Simulation summary

| crystal | system | theory | remark | forward Arrhenius activation energy at 250 °C [eV] | log10 of the forward rate constant in s⁻¹ at 250 °C | log10 of the site-normalized forward reaction rate in s⁻¹ at 250 °C, treating the reaction as irreversible |
|---|---|---|---|---|---|---|
| bare W(110) | reaction C4H12NSi* → CH3* + C3H9NSi* at a full inhibitor layer of bis(dimethylamino)dimethylsilane (bound by SiMe2(NMe2)2 → SiC4H12N* + C2H6N*; 1.3 per nm²), 1.48 nm² cell | transition-state theory on optB88-vdW//r²SCAN+rVV10 | r2SCAN+rVV10 missed its lab check on layers' densities and losses; with estimated vibrations | 0.75 | 5.7 | 5.7 |